First-principles data

* PdHgRh2O6 (space group Cmmm), P substituting for O (2-fold site), 1 in 18: DFT (PBEsol) substitution energy 1.75 eV
* Ba3W2O9 (space group R-3c), Gd substituting for Ba, 1 in 6: HSE06 hybrid DFT (remark: doubtful: it includes the strain energy of another functional's geometry) substitution energy 1.51 eV
* MoSi2-type Ti2Pd, Sr_Ti, 1 in 18: HSE06 hybrid DFT substitution energy 3.56 eV
* Ge1 Si1 (space group Pmm2), P_Si (site 3 of 5), 1 in 16: SCAN+rVV10 (remark: doubtful: it includes the strain energy of another functional's geometry) substitution energy 0.57 eV
* TiFe3C (space group Pm-3m), Hf substituting for Ti, 1 in 8: DFT (PBEsol) substitution energy -0.01 eV
* N3 Y1 Zr2 (space group I4/mmm), C_N (next to 1 Y and 5 Zr), 1 in 15: DFT (PBEsol) substitution energy 1.80 eV
* wadsleyite (Mg2SiO4) (space group Imma), In_Mg (site 1 of 3), 1 in 8: r2SCAN+D3(BJ) substitution energy 6.28 eV
* Mo1 N6 Nb2 Zr3 (space group P3m1), Ta_Nb (site 2 of 2), 1 in 8: PET-OMat-S (machine-learned potential) substitution energy -0.11 eV
* Sb3 Sn1 (space group R-3m), Si_Sb, 1 in 24: BEEF-vdW (remark: doubtful: it includes the strain energy of another functional's geometry) substitution energy 0.97 eV
* O8 Si1 Ti3 (space group P2/m), Bi_Si, 1 in 4: HSE06 hybrid DFT (remark: doubtful: it includes the strain energy of another functional's geometry) substitution energy 6.46 eV
* Ga1 N2 P1 Zr4 (space group P-6m2), C_N, 1 in 8: r2SCAN+D3(BJ)-ATM substitution energy 1.35 eV
* Pd3 S8 (space group R-3), N_S (4-fold site), 1 in 24: DFT (PBEsol) substitution energy 1.44 eV
* HfZr2Se3Te3 (space group P3m1), S substituting for Te (site 3 of 3), 1 in 12: rev-vdW-DF2 (remark: doubtful: it includes the strain energy of another functional's geometry) substitution energy -1.26 eV
* tetragonal SrHfO3 (space group I4/mcm), Zr_Hf, 1 in 8: BEEF-vdW (remark: doubtful: it includes the strain energy of another functional's geometry) substitution energy 0.46 eV
* In7GaSe4S4 (space group P3m1), Sb substituting for S (site 2 of 4), 1 in 12: rVV10 substitution energy 2.11 eV
* PtN2 (space group Pa-3), Be substituting for Pt, 1 in 8: MACE-MPA-0 (machine-learned potential) substitution energy -0.73 eV